1. C (Fd-3m), Ru_C center, charge +1, spin 1/2, about D2d symmetry, nucleus: C with 4 C at 1.54 to 1.56 Å, 2.97 Å from the atom with the most spin, mean of 4 alike: PBEsol on HSE06 geometries (remark: another electronic state than HSE06's; not a gapped ground state in this method) ¹³C isotropic hyperfine parameter a_iso -0.55 MHz, axial component b of the carbon-13 hyperfine tensor (A∥ = a + 2b) 0.59 MHz, Voronoi atomic spin population ρ 0.003 electrons